formula & system & functional & remark & result \\
\hline
amorphous InGaZnO_x (In/Ga/Zn molar ratio 1/1/2) & O atom (neighbours Zn at 1.88 Å (which has 4 O), Zn at 1.90 Å (4 O), In at 2.13 Å (5 O); 3.12 Å from the defect) at an O vacancy holding one H (charge -1; as H on metal; the missing O was bonded to 1 In, 1 Ga and 2 Zn; nearest metals Zn at 2.1 Å, In at 2.3 Å, Zn at 2.3 Å, Ga at 2.5 Å and Ga at 3.4 Å) & r2SCAN & not checked against measurements; a learned potential made the glass; metals trap two of the electrons, and in HSE06 such forms are almost never as stable as charge +1; includes a lasting rearrangement of the glass; without the cell's charged background, about 0.2 eV higher per unit of positive charge; with the core hole its sign may differ & O 1s binding energy shift in the initial-state approximation, relative to the O mean in the pristine film -0.75 eV; defect-induced initial-state shift in the O 1s binding energy of the same atom -1.20 eV \\
GaN & Sb-for-N substitution, overall spin moment 1 μB when the defect charge is +3, 2 μB when it is +2 & HSE06 & the spin is unsure; a lower electronic state was found; one vibration describes it poorly; such values missed their lab check & Huang–Rhys factor S for relaxation in charge state +3 from the geometry of charge state +2 22; effective vibrational energy ħΩ of the charge +3 state along the +3/+2 configuration coordinate 27 meV; Huang–Rhys factor S for relaxation in charge state +2 from the geometry of charge state +3 62; effective vibrational energy ħΩ of the charge +2 state along the +3/+2 configuration coordinate 30 meV; 0 K emission peak width (FWHM) for capture of a CBM electron by the +3 charge state 0.41 eV \\
HfCl4 adsorbed on AlN(10-10), with one NH2 on each top Al and one H on each top N & coverage 1.08 per nm², intact & HSE06-D3//r2SCAN+rVV10 & not checked against measurements & adsorption energy, negative when adsorption is favourable -2.46 eV \\
a free-standing (100) film of 8 cation layers cut from rock salt (Fm-3m) MgO & 2×2 cell, with 2 NH3 taken up on each face per 35 Å² cell & r2SCAN+rVV10 & not checked against measurements & cation interlayer relaxation Δd_1,2 vs. bulk (counted from the surface inward, top and bottom averaged) -0.6 %; cation interlayer relaxation Δd_2,3 vs. bulk (counted from the surface inward, top and bottom averaged) 0.3 %; cation interlayer relaxation Δd_3,4 vs. bulk (counted from the surface inward, top and bottom averaged) 0.0 %; cation interlayer relaxation Δd_4,5 vs. bulk (counted from the surface inward, top and bottom averaged) 0.1 % \\
amorphous InGaZnO_x (In/Ga/Zn molar ratio 2/3/1) & In atom (neighbours O at 2.07, 2.09, 2.10, 2.14 and 2.39 Å; nearest metal Ga at 3.28 Å; 5.76 Å from the defect) at an O vacancy (charge +1; the missing O was bonded to 2 Ga and 1 Zn; nearest metals Ga at 1.8 Å, Zn at 2.1 Å, Ga at 2.2 Å, Zn at 2.8 Å and Ga at 3.2 Å) & LAK on r2SCAN geometries & a learned potential made the glass; it may ionize in a larger cell; this form is never the stable one in HSE06 & atomic s spin population ρs in the PAW sphere 0.002 electrons; on-site p spin magnetisation within the PAW radius 0.000 electrons; d-orbital spin population in the atom's PAW sphere 0.000 electrons \\
gas-phase reaction Ru(EtCp)(dmpd) + Si(OH)4 → Ru(OSi(OH)3)(dmpd) + EtCpH & second reactant: a molecular model of a silanol, in a model with no Si-H; surface modeled: silica; EtCpH: 1-ethylcyclopentadiene, dmpd: 2,4-dimethylpentadienyl & r2SCAN-D4//ωB97X-D3(BJ) & not checked against measurements; the new group bends back onto the metal, which a surface may not allow & 298 K reaction enthalpy 173.5 kJ/mol \\
Si dangling bond (backed by two Si and one O) near the interface of SiO2 on Si(001) (model 3) & 0.8 angstroms inside the silicon from interface 2 & r2SCAN & one site in one model; one charge is only metastable; the same calculation in HSE06 failed its lab check & trap energy ET − EV for the 0/-1 transition, referenced to the Si valence band 1.11 eV \\
cyclo[CH(SiI)CHCHCHCH]* to cyclo[CH(Si)CHCHCHCH]* + I* over Ru/Si-terminated CsCl-type RuSi(110) & - & optB88-vdW//rev-vdW-DF2 & not checked against measurements & reaction energy E_rxn, non-interacting separate adsorbates 0.12 eV \\